Computed values

Formula; Space group; System; Method; Remark; Result; experimental value
Pb₂SrTe₃(11-20) surface; P-3m1; 4.6 Å thick layer; GGA-PBEsol; -; surface energy 0.3 J/m^2; -
Al₂As₂GaP(010) surface; Imm2; 17.8 Å thick layer; HSE06@PBE; -; ionization potential 5.7 eV; -
Cd₂S₂TeZn(010) surface; Cm; 6.2 Å thick layer; HSE06 hybrid DFT; -; theoretical smallest direct gap 2.657 eV; -
AsMnSe; P2₁/c; -; PET-OMat-S (machine-learned potential); -; lowest q = 0 optical phonon frequency ν_opt (minus sign if imaginary) 85.63 cm^-1; -
alpha-FeO₄S; -; -; DFT-LDA; -; maximum site-projected spin moment 3.480 μ_B; ordered moment = 4.1 μB (orthorhombic, for Fe, 4.2 K)
GaN₂Sc(10-10) surface; R-3m; 3.6 Å thick layer; PET-OMat-S (machine-learned potential); -; surface energy 1.5 J/m^2; -
Gd2Co2Pb5Si; Amm2; -; GGA-PBEsol; -; "density of states N(E) averaged over approximately EF ± 0.4 eV 1.477 states/eV per atom; spin polarisation in the vicinity of the Fermi level -67.35 %; shear modulus (VRH average) 17.60 GPa; VRH Young's modulus 48.83 GPa; highest zone-center phonon frequency of the computed cell 403.8 cm^-1; maximum site-projected spin moment 6.932 μ_B"; -
CdGa2Se2Te2; C2; -; r2SCAN meta-GGA; -; "theoretical maximum bandgap in the neighbourhood of the Fermi energy 1.541 eV; theoretical HOMO-LUMO energy gap ΔEHL 1.541 eV"; -
S₃SeSnZr; P3m1; tantalum atom occupying a zirconium lattice site (site 2 of 2), 1/6 substitution; r2SCAN+D3(BJ); doubtful: the moment doesn't fit the electron count, so bands are partly filled on this k-mesh; "total spin moment per cell 0.591 μ_B; maximum site-projected spin moment 0.196 μ_B"; -
CoSnTi; Pnma; lead atom occupying a tin lattice site, 1/8 substitution; GGA-PBEsol; -; energy of substitution 0.9 eV; -
CeClTe(001) surface; P4/nmm; 8.1 Å thick layer; WC; -; theoretical band gap Eg 0.0 eV; -
CoIr₂Ni(100) surface; I-4m2; 3.6 Å thick layer; GGA-PBEsol; -; surface energy 2.9 J/m^2; -
Hf₂Ni₄Si₄Zr; C2/m; neutral hafnium vacancy defect, periodic cell with 33 atoms; r2SCAN meta-GGA; -; "mean outward displacement of first-shell atoms from the defect site -0.039 Å; largest atomic shift in the host crystal 0.152 Å"; -
Y5HfP6; C2/m; -; DFT-LDA; -; theoretical band gap Eg 0.0 eV; -
BrCsGeI₂; P1; -; HSE06 hybrid DFT; -; "theoretical maximum bandgap in the neighbourhood of the Fermi energy 1.464 eV; theoretical HOMO-LUMO energy gap ΔEHL 1.464 eV"; -
Au3Ag2In; P-6m2; neutral In vacancy, 24-atom cell, from the pure elements; HSE06 hybrid DFT; doubtful: it includes the strain energy of another functional's geometry; formation energy -0.1 eV; -